DFT results

lanthanum germanide (LaGe) (Cmcm, orthorhombic) by r²SCAN → formation energy from the elements -0.9 eV/atom
MnPd5S (P4/mmm) by r²SCAN → formation energy from the elements -0.4 eV/atom
ScZr2Al intermetallic (Cmcm, orthorhombic) by r²SCAN → formation energy from the elements -0.3 eV/atom
Ca2AuGa7 intermetallic (P-4m2, tetragonal) by r²SCAN → formation energy from the elements -0.5 eV/atom